Computed values

the reaction Ti(CH3)2Cp2(g) + 12 H2(g) + 2 SiH4(g) → TiSi2(s) + 12 CH4(g) by optB88-vdW//rev-vdW-DF2 (remark: this method missed its lab check, putting depositions too far uphill) -> reaction energy without zero-point or thermal corrections -12.97 eV, reaction free energy at 200 °C with each gas at 1 bar -9.37 eV, reaction free energy at 300 °C with each gas at 1 bar -9.10 eV, reaction free energy at 400 °C with each gas at 1 bar -8.77 eV
net deposition reaction WCl5 (g) + 5⁄2 HCOOH (g) -> W (s) + 5⁄2 CO2 (g) + 5 HCl (g) by RPBE//rev-vdW-DF2 (remark: this method missed its lab check, putting depositions too far uphill) -> reaction energy without zero-point or thermal corrections 0.24 eV, reaction free energy at 200 °C with each gas at 1 bar -2.54 eV, reaction free energy at 300 °C with each gas at 1 bar -3.03 eV, reaction free energy at 400 °C with each gas at 1 bar -3.51 eV
the reaction Zr(CH3)2Cp2(g) + 2 SiHCl3(g) + 6 H2(g) → ZrSi2(s) + 6 C2H4(g) + 6 HCl(g) by rev-vdW-DF2 (remark: this method missed its lab check, putting depositions too far uphill) -> reaction energy without zero-point or thermal corrections 5.64 eV, reaction free energy at 200 °C with each gas at 1 bar 3.42 eV, reaction free energy at 300 °C with each gas at 1 bar 2.86 eV, reaction free energy at 400 °C with each gas at 1 bar 2.32 eV
reaction 2 NiCp2(g) + 3 [Al(CH3)2Cl]2(g) + 31/6 H2(g) → Ni2Al3(s) + 3 Al(CH3)Cl2(g) + 4 CpH(g) + 2/3 C2H4(g) + 23/3 CH4(g) by optB88-vdW//rev-vdW-DF2 (remark: this method missed its lab check, putting depositions too far uphill) -> reaction energy without zero-point or thermal corrections -4.45 eV, reaction free energy at 200 °C with each gas at 1 bar -7.09 eV, reaction free energy at 300 °C with each gas at 1 bar -7.76 eV, reaction free energy at 400 °C with each gas at 1 bar -8.38 eV
reaction Rh(acac)(CO)2(g) + 1/2 CH3OH(g) → Rh(s) + Hacac(g) + 1/2 HCHO(g) + 2 CO(g), Hacac: acetylacetone (enol), acac: acetylacetonate by r2SCAN+rVV10//rev-vdW-DF2 (remark: this method missed its lab check, putting depositions too far uphill) -> reaction energy without zero-point or thermal corrections 1.85 eV, reaction free energy at 200 °C with each gas at 1 bar 0.28 eV, reaction free energy at 300 °C with each gas at 1 bar -0.01 eV, reaction free energy at 400 °C with each gas at 1 bar -0.29 eV
reaction MoOCl4(g) + 3 SiH3N(CH3)2(g) → MoSi2(s) + SiCl4(g) + 3 CH3NCH2(g) + 5 H2(g) + H2O(g) by rev-vdW-DF2 (remark: this method missed its lab check, putting depositions too far uphill) -> reaction energy without zero-point or thermal corrections 0.28 eV, reaction free energy at 200 °C with each gas at 1 bar -3.62 eV, reaction free energy at 300 °C with each gas at 1 bar -4.33 eV, reaction free energy at 400 °C with each gas at 1 bar -5.04 eV
the reaction CoCp2(g) + CH3OH(g) → Co(s) + 2 CpH(g) + HCHO(g) by r2SCAN+rVV10//rev-vdW-DF2 (remark: this method missed its lab check, putting depositions too far uphill) -> reaction energy without zero-point or thermal corrections 1.06 eV, reaction free energy at 200 °C with each gas at 1 bar 0.22 eV, reaction free energy at 300 °C with each gas at 1 bar 0.07 eV, reaction free energy at 400 °C with each gas at 1 bar -0.08 eV
reaction Cu(acac)2(g) + O3(g) → Cu(s) + Hacac(g) + CH3C(O)CHO(g) + CH2CO(g) + O2(g), Hacac: acetylacetone (enol), acac: acetylacetonate by rev-vdW-DF2 (remark: this method missed its lab check, putting depositions too far uphill) -> reaction energy without zero-point or thermal corrections -1.44 eV, reaction free energy at 200 °C with each gas at 1 bar -3.30 eV, reaction free energy at 300 °C with each gas at 1 bar -3.65 eV, reaction free energy at 400 °C with each gas at 1 bar -3.99 eV
the reaction MoCl5(g) + 5/8 Si2H6(g) → Mo(s) + 5/4 SiCl4(g) + 15/8 H2(g) by RPBE//rev-vdW-DF2 (remark: this method missed its lab check, putting depositions too far uphill) -> reaction energy without zero-point or thermal corrections -3.02 eV, reaction free energy at 200 °C with each gas at 1 bar -3.66 eV, reaction free energy at 300 °C with each gas at 1 bar -3.78 eV, reaction free energy at 400 °C with each gas at 1 bar -3.90 eV
reaction Hf(N(CH3)2)4(g) + SiH3CH3(g) → HfSi(s) + 4 CH3NCH2(g) + 3 H2(g) + CH4(g) by rev-vdW-DF2 (remark: this method missed its lab check, putting depositions too far uphill) -> reaction energy without zero-point or thermal corrections 4.63 eV, reaction free energy at 200 °C with each gas at 1 bar 0.21 eV, reaction free energy at 300 °C with each gas at 1 bar -0.57 eV, reaction free energy at 400 °C with each gas at 1 bar -1.36 eV
the reaction Ir(acac)(CO)2(g) + 27/2 O3(g) → Ir(s) + 7 CO2(g) + 27/2 O2(g) + 7/2 H2O(g), acac: acetylacetonate by r2SCAN+rVV10//rev-vdW-DF2 (remark: this method missed its lab check, putting depositions too far uphill) -> reaction energy without zero-point or thermal corrections -52.63 eV, reaction free energy at 200 °C with each gas at 1 bar -58.78 eV, reaction free energy at 300 °C with each gas at 1 bar -60.10 eV, reaction free energy at 400 °C with each gas at 1 bar -61.39 eV